DFT results

Formula  Space group  System  Method  Remark  Result
IrF6* → IrF5* + F* on Ir(211) precovered with 7.3 O/nm²  -  in-plane cell area 1.09 nm²  RPBE//rev-vdW-DF2  the layer rearranges into a higher form than its reference, and a lower one may exist; it binds differently on the clean surface  transition-state energy relative to that on the clean surface, both referenced to the gas phase 2.77 eV
β-Ga2O3  -  Be_Ga–Sn_Ga, charge state 0, at two Ga sites coordinated by 4 O at 1.84–1.87 Å and 6 O at 1.94–2.08 Å, respectively  DFT (r2SCAN)  such values missed their lab check  ΔE_B(O 1s) w.r.t. perfect bulk (initial-state approx., 1 atom, 1.0 Å from defect center) -0.30 eV; ΔE_B(O 1s) w.r.t. perfect bulk (initial-state approx., 1 atom, 2.2 Å from defect center) -0.68 eV; initial-state O 1s BE shift vs. the perfect crystal (avg. of 2 atoms, 2.3 Å from defect center) 0.43 eV; initial-state O 1s BE shift vs. the perfect crystal (avg. of 2 atoms, 2.8 Å from defect center) -0.67 eV; initial-state O 1s BE shift vs. the perfect crystal (avg. of 2 atoms, 3.0 Å from defect center) 0.35 eV; ΔE_B(O 1s) w.r.t. perfect bulk (initial-state approx., 1 atom, 3.7 Å from defect center) 0.39 eV
diamond (C)  -  Al_C–V_C, charge 0, spin 1/2, about Cs symmetry, nucleus: C with 4 C at 1.53 to 1.54 Å, 5.17 Å from the atom with the most spin, mean of 2 alike  r2SCAN on HSE06 geometries  in a test radical the isotropic part was over 25% off the all-electron value  isotropic ¹³C hyperfine coupling constant 5.07 MHz; dipolar ¹³C hyperfine coupling constant T (A∥ = a_iso + 2T) 1.32 MHz
Sb2Te3  -  Te recoil, tetradymite-type host, struck atom bonded to 3 Sb, 140-atom supercell, 0 K, lattice from r2SCAN+rVV10, kick about 3° from [11-20], 42° from a neighbour bond, straight-line path 0.2 Å from the Te atom 4.3 Å ahead, one MD trajectory after a 8.29 eV recoil  PBEsol on r2SCAN geometries  not checked against measurements  excess potential energy ΔE_pot over the pristine lattice at the trajectory's highest-energy snapshot 5.42 eV
sinoite (Si2N2O)  -  B_Si–P_Si, charge 0, C1 symmetry, local vibrational mode: the highest of 2, mainly a stretch of O-P  DFT (r2SCAN)  its lab check passed, but had no case like this; may lie within the host's longitudinal optical band  harmonic wavenumber ν̃ 1240 1/cm
an As vacancy with added H near the interface of Al2O3 on As-terminated GaAs(001)  -  0.7 Å into the GaAs from interface 1, the upper As-terminated (001) face of GaAs against Al2O3  hybrid DFT (HSE06)  one site in one model; the defect moves or rebonds away from this site; includes a wider rearrangement of the stack; its depth differs with its charge; not checked against measurements  E_b (>0 bound) vs. interstitial H at 7.3 Å in GaAs, E_F = E_VBM(GaAs) 1.76 eV
Zr_W in a-Ru46W28N26  -  averaged over sites  DFT (r2SCAN)  not checked against measurements; a learned potential made the glass; only 2 sites gave a value  substitutional energy with respect to bulk zirconium and bulk tungsten -1.94 eV
post-reaction complex of the gas-phase ligand exchange Co(acac)2 + SiH2I2 → Co(acac)I + SiH2IOC(CH3)(CHC(CH3)(O))  -  quartet; acac: acetylacetonate  r2SCAN-D4//ωB97X-D3(BJ)  not checked against measurements  ΔH(298 K) relative to separated reactants -83.3 kJ mol⁻¹
amorphous Ga-Zn mixed oxide with a molar Ga-to-Zn ratio of 2:1  -  O atom (neighbours Ga at 1.82 Å (which has 4 O), Ga at 1.94 Å (4 O), Ga at 1.95 Å (4 O); 1.69 Å from the defect) at an O vacancy (charge +2; the missing O was bonded to 2 Ga and 1 Zn; nearest metals Ga at 1.9 Å, Ga at 2.1 Å, Zn at 2.5 Å, Ga at 3.4 Å and Ga at 3.5 Å)  LAK with a full core hole on r2SCAN geometries  such values missed their lab check; a learned potential made the glass  change in oxygen K-edge X-ray absorption onset energy from that of the same atom without the defect 0.66 eV; defect-induced shift of the same atom's O K-edge absorption centroid -0.71 eV
α-cristobalite SiO2(101) with 4.9 single silanols per nm²  -  band of the skeletal bend at CH bonded to two C and Hf (mixed with the skeletal bend at C bonded to three C and Hf; Hf-C stretch of CH bonded to two C and Hf; the 3rd highest in wavenumber of 3 such; one mode per cell) at the reacting site after the step O-H* + Hf(MeCp)2Me(OMe) → O-Hf(MeCp)Me(OMe)* + MeCpH, 1.6 nm² cell  DFT (PBEsol)  not checked against measurements; the product may have lower forms; rough, from few k-points  in-plane IR intensity per cell (x + y) 4.6 km/mol
bare TiN(100)  -  surface Ti atom (bonded to 5 N, and to Al of the adsorbate; 0.1 Å below the adsorbate-free surface's top heavy atom) beside the adsorbed product of the step AlMe2Cl → AlMeCl* + Me*, coverage 0.86 per nm²  r2SCAN on r2SCAN+rVV10 geometries  the program warned about the relaxation's electronic state; the product may have lower forms  atoms-in-molecules (AIM) charge on Ti in the ground state 1.61 e; Ti Bader charge (core-hole state, incl. hole charge) 1.21 e
AlN  -  Hf_Al–V_N, net magnetization 1 μB (q = -1), 0 μB (q = -2)  HISS  such values missed their lab check  E_rel (q = -1, from the q = -2 geometry) 0.70 eV; Huang–Rhys factor S for relaxation in charge state -1 from the geometry of charge state -2 11; accepting-mode phonon energy ħΩ for charge state -1, along the -1/-2 configuration coordinate 52 meV; E_rel (q = -2, from the q = -1 geometry) 0.68 eV; Huang–Rhys factor S for relaxation in charge state -2 from the geometry of charge state -1 11; accepting-mode phonon energy ħΩ for charge state -2, along the -1/-2 configuration coordinate 52 meV
non-crystalline In–Ga–Zn oxide with [In]:[Ga]:[Zn] = 1:2:1  -  O atom (neighbours Ga at 1.81 Å (which has 4 O), Zn at 1.83 Å (3 O), Zn at 1.96 Å (4 O); 2.87 Å from the defect) at an O vacancy (charge +2; the missing O was bonded to 1 In, 1 Ga and 1 Zn; nearest metals Zn at 2.4 Å, Ga at 2.8 Å, In at 2.9 Å, Ga at 3.1 Å and Ga at 3.2 Å), convolved with a 1 eV broadening function, energies calibrated on the observed peak of ZnO  LAK with a full core hole on r2SCAN geometries  such values missed their lab check; a learned potential made the glass  O K-edge XANES onset energy at σ = 0.25 Mb 531.80 eV; center of gravity of the O K-edge absorption from 528 to 548 eV 538.33 eV; 1st peak energy in O K-XANES (of 3 peaks) 534.9 eV; energy of the 2nd of 3 peaks in the O K-edge XANES 538.4 eV; energy of the 3rd of 3 absorption maxima at the oxygen K edge 543.9 eV
the gas-phase protolysis MoF5 + N2H4 → Mo(NH2NH)F4 + HF  -  -  PW6B95-D3(BJ)//ωB97X-D3(BJ)  the same calculation in ωB97M-V missed its lab check on activation energies  ΔH‡ (298 K, doublet path, vs. separated reactants) -46.0 kJ mol⁻¹
ZnO  -  Ag_Zn–Al_Zn, charge +1, C1 symmetry, local vibrational mode: the 3rd highest of 8  RPBE at r2SCAN's lattice  its lab check passed, but had no case like this  harmonic wavenumber ν̃ 679 1/cm
the reaction Ni(CH2CHCH2)* → Ni(CH2CHCH)* + H* on Al-terminated Ni2Al3(10-11)  -  -  optB88-vdW//rev-vdW-DF2  this method puts whole depositions too far uphill  reaction energy for separately adsorbed reactants and products -0.06 eV
antiparallel vdW heterojunction of 1L CdCl2 on 1L SnSe2 during interlayer slip from AbC-AcB to AbC-BaC  -  stacking listed bottom to top, anions in uppercase, layers strained to a common in-plane lattice constant  HSE06-D3(BJ) on r2SCAN+rVV10 geometries  not checked against measurements  change in the electrostatic potential step (top vacuum minus bottom vacuum) 7.9 mV; switchable 2D polarization (half the absolute change in out-of-plane dipole moment per unit area) 0.035 pC/m
a Si dangling bond (backed by two Si and one O) near the interface of HfSiO4 on Si(001)  -  0.6 Å into the Si from interface 2, the lower (001) face of Si against HfSiO4, total charge 0, reaction: Si-H + H′2 → Si-H′ + HH′  hybrid DFT (HSE06)  one path at one site in one model; this method missed its lab check  forward activation energy 2.02 eV; reverse activation energy 2.03 eV; energy difference between final and initial states, E_f − E_i -0.01 eV
Si3N4 (amorphous, surface NH2: 4.3 nm⁻², surface NH: 4.3 nm⁻²)  -  etch step (*N)2Si(OH)2 + H2O(g) + H2O(g) → (*N)Si(OH)3 + *NH + H2O(g) (H2O breaking the Si-N back bond, with a second H2O as the proton's relay; once the site has reacted with 1 H2O), cleavage of the 1.75 Å bond of the Si initially coordinated by O at 1.63 and 1.66 Å and N at 1.75 and 1.79 Å, cell area 1.16 nm²  r2SCAN+rVV10  one patch of a glass that a learned potential made; one site of one small amorphous model; the surface is metastable, as it has a lower form  ΔZPE‡ (relative to the adsorbed state) -0.11 eV; zero-point correction to the barrier measured from the separated reactants 0.12 eV; ΔE_ZPE (coadsorption of both molecules, before reaction) 0.23 eV
VSi2  P6222  phosphorus trapped by the vanadium vacancy, P with 8 Si and 4 V neighbors, one Si having left its site to become an antisite on the V sublattice, including vacancy formation, P from PH3 with H2 as by-product, V chemical potential from pure V  DFT (r2SCAN)  not checked against measurements  solution energy E_sol excluding zero-point energy 4.43 eV; heat of solution with zero-point correction 4.25 eV
amorphous In-Ga oxide (In:Ga = 1:5)  -  O atom (bonded to 3 Ga; 2.43 Å from the defect) at an O vacancy holding one H (charge -1; as H on metal; the missing O was bonded to 3 Ga; nearest metals Ga at 1.8 Å, Ga at 1.8 Å, Ga at 2.6 Å, Ga at 3.4 Å and Ga at 3.5 Å)  DFT (r2SCAN)  such values missed their lab check; a learned potential made the glass; metals trap two of the electrons, and in HSE06 such forms are almost never as stable as charge +1; includes a lasting rearrangement of the glass; the sign means little, as η is near 1  ¹⁷O quadrupole coupling constant (C_Q) 3.51 MHz; quadrupole asymmetry parameter η 0.95
tetragonal BaTiO3  P4mm  Er_Ti defect  DFT (r2SCAN)  the perfect host is probably unstable at 0 K  nearest-neighbor Er-O distance (charge state +1) 2.12 Å; Er displacement from the ideal lattice site, charge state +1 0.07 Å
interstitial Si near the interface of Si4O5N2 on Si(001)  -  0.3 Å from interface 1 on the a-Si4O5N2 side, q = +2: 1 N + 3 Si neighbours, q = -2: 1 O + 2 Si neighbours  TASK  one site in one model; one charge is only metastable; includes a wider rearrangement of the stack; the defect moves or rebonds away from this site; the same calculation in HSE06 missed its lab check  ε(0/-2) − E_VBM, Si 2.08 eV
polar o-HfO2 co-doped on the cation sublattice with Al (6.25%) and Nb (6.25%)  -  polar-phase (001) in-plane lattice, ε_∥ = -2%, this phase in its lowest-energy epitaxial orientation, single quasirandom Hf28Al2Nb2O64 supercell  r2SCAN+rVV10  -  effective coordination number of Al 5.7; mean bond distance of Al to its bonded neighbours 1.961 Å; effective coordination number of Hf 6.6; mean bond distance of Hf to its bonded neighbours 2.125 Å; effective coordination number of Nb 6.4; mean bond distance of Nb to its bonded neighbours 2.033 Å